DFT (PBEsol) gives cubic Mo4GaS8 in F-43m, no. 216 a largest spin moment on one atom of 0.118 μB.

r2SCAN meta-GGA predicts that the rhombohedral GeSiCSn (11-20) surface in R3m, no. 160 (thickness t = 7.5 Å) has an electron affinity of 4.38 eV.

r²SCAN+rVV10 gives the cristobalite-type GeO2 (001) surface in P41212, no. 92 (thickness t = 11.0 Å) an ionization potential of 8.46 eV.

RPBE predicts that the Si_Al defect in tetragonal TlAlF4 in I4/mcm, no. 140 (substitution level 1/4) has a substitution energy of 4.11 eV.

r²SCAN+rVV10 predicts that trigonal W4SeTe7 in P3m1, no. 156 has a calculated widest gap near the Fermi level of 0.579 eV and a calculated gap between filled and empty levels of 0.579 eV.

DFT (PBEsol) gives the orthorhombic SrCuFeO3 (010) surface in Amm2, no. 38 (thickness t = 7.9 Å) a density of states within about 0.2 eV of the Fermi level of 0.384 states/eV per atom, a spin polarisation near the Fermi level of -98.42 % and a largest spin moment on one atom of 3.024 μB.

DFT (PBE) gives the (110) surface of B2 ScCd in Pm-3m (12.3 Å film) a calculated band gap of 0.00 eV.

PET-OMat-S (machine-learned potential) predicts that orthorhombic TaWSi4 in Cmmm, no. 65 has a volume of 14.2 Å³ per atom.

DFT (PBEsol) gives the rhombohedral InGa4As4Sb (11-20) surface in R3m, no. 160 (thickness t = 8.3 Å) an ionization potential of 4.84 eV.

revPBE gives Pb substituting for Ga in GaAlO3 in R3c (1 in 8) (remark: doubtful: it includes the strain energy of another functional's geometry) a substitution energy of 4.18 eV.

LAK gives the Ga_Ge defect in orthorhombic PtPdGeSi in Pmn21, no. 31 (12.5% Ga substitution) a density of states within about 0.4 eV of the Fermi level of 0.251 states/eV per atom.

DFT (PBEsol) predicts that the trigonal In2GaAlSb4 (11-20) surface in P3m1, no. 156 (thickness t = 11.2 Å) has an electron affinity of 3.89 eV.

DFT (PBEsol) predicts that Hg4Mg5ZnS4Te6 in Pm has an energy of formation of -0.55 eV per atom.

PBE+D3(BJ) predicts that a sheet of MoTe2 in P21/m (3 layers) has a cleavage energy of 0.61 J/m².

DFT (PBE) gives the neutral V_Bi defect in orthorhombic K2AgBi in Cmcm, no. 63 (32-atom cell, chemical potentials of the pure elements) (remark: doubtful: the k-mesh, or the interpolation on it, may be too coarse) a defect formation energy of 2.20 eV.

PBE+D3 predicts that orthorhombic GaB2P3 in Cmc21, no. 36 (remark: doubtful: it includes the strain energy of another functional's geometry) has an energy of formation of -0.31 eV per atom.

r2SCAN meta-GGA predicts that the bronze-phase TiO2 (100) surface (thickness t = 11.5 Å) has a calculated band gap of 3.21 eV. When TiO2 (TiO2 (B), C2/m) is measured, the band gap is 3.0 eV (n-type).

DFT (PBE) gives monoclinic InAlO3 in C2/m, no. 12 a shortest distance between two atoms of 1.769 Å.

revPBE+D3 gives orthorhombic CdHg3I8 in Pmm2, no. 25 (remark: doubtful: it includes the strain energy of another functional's geometry) an energy of formation of -0.56 eV per atom.

DFT (PBEsol) predicts that hexagonal TiAl5 in P-62m, no. 189 has a net moment of 0.25 μB per atom.

r²SCAN+rVV10 gives the orthorhombic PdNiSi2 (100) surface in Pmn21, no. 31 (thickness t = 6.8 Å) a density of states within about 0.2 eV of the Fermi level of 0.413 states/eV per atom.

HSE06@PBE gives a two-dimensional structure of 3R-GaSe (2-layer-thick film) an electron affinity of 3.66 eV. Measurements on GaSe (phase not stated) find an electron affinity of 3.35 eV.

EAM (force field) predicts that monoclinic Mg2Ag5 in C2/m, no. 12 has a bulk modulus of 81 GPa.

DFT-LDA predicts that the Bi_Te defect (next to 3 Mo) in trigonal WMoS2Te2 in P3m1, no. 156 (substitution level 1/8) (remark: doubtful: it includes the strain energy of another functional's geometry) has a substitution energy of 1.20 eV.

vdW-DF-cx gives a two-dimensional structure of Ge4TeSe3 an electron affinity of 3.51 eV.

DFT (PBEsol) predicts that cubic PdIn in Pm-3m, no. 221 has a lattice constant a of 3.248 Å. Measurements on it find a = 3.249 Å (B2).

SCAN predicts that the tetragonal TaAl (110) surface in P4/mmm, no. 123 (thickness t = 11.9 Å) has a density of states within about 0.2 eV of the Fermi level of 0.526 states/eV per atom.

DFT (PBEsol) gives the neutral V_C defect in diamond (C) (54-atom cell, chemical potentials of the pure elements) a defect formation energy of 6.23 eV. Experimentally, C (graphite, P63/mmc) has a vacancy formation energy of 7 eV (for C).

DFT (PBE) predicts that half-Heusler VFeSb has a volume of 16.2 Å³ per atom.

r2SCAN meta-GGA gives the cubic CdO (110) surface in F-43m, no. 216 (thickness t = 10.8 Å) an ionization potential of 5.84 eV.

DFT-LDA predicts that orthorhombic Fe4MnPdPt2Ni8 in Fmm2, no. 42 (remark: doubtful: it includes the strain energy of another functional's geometry) has an energy of formation of -0.02 eV per atom.

rev-vdW-DF2 gives monoclinic Bi2SbAs3 in Cm, no. 8 a calculated band gap of 0.00 eV.